DFT results

MgRu3B2 [No. 191] was studied in r2SCAN, where its crystal binding energy relative to isolated atoms equals 5.65 eV per atom.

Within r²SCAN+rVV10, Li2Mn3Te4 [No. 121] is found to have a crystal binding energy relative to isolated atoms of 3.32 eV per atom.

ScIn [No. 221] was studied in r2SCAN, where its crystal binding energy relative to isolated atoms equals 3.72 eV per atom.

Cu2GaSe2I [No. 36] was studied in r²SCAN+rVV10, where its crystal binding energy relative to isolated atoms equals 3.41 eV per atom.

Within PBE, NaCr2O4 [No. 12] is found to have a crystal binding energy relative to isolated atoms of 5.05 eV per atom and a density of states at the Fermi level of 0.60 per eV per atom.

RbAlF4 [No. 63] was studied in r²SCAN+rVV10, where its crystal binding energy relative to isolated atoms equals 4.95 eV per atom.

Within r2SCAN, WBr2Cl2 [Cmmm] is found to have a crystal binding energy relative to isolated atoms of 3.39 eV per atom.

Nb3Mn2FeB3 [No. 63] was studied in r2SCAN, where its crystal binding energy relative to isolated atoms equals 5.97 eV per atom and its density of states at the Fermi level equals 0.36 per eV per atom.

Within r2SCAN, Cu3ScO4 [No. 148] is found to have a crystal binding energy relative to isolated atoms of 4.89 eV per atom.

hexagonal Al4SiC4 was studied in r2SCAN, where its crystal binding energy relative to isolated atoms equals 5.69 eV per atom.

(H3O)Co2F7·2H2O [No. 8] was studied in r²SCAN+rVV10, where its crystal binding energy relative to isolated atoms equals 3.77 eV per atom.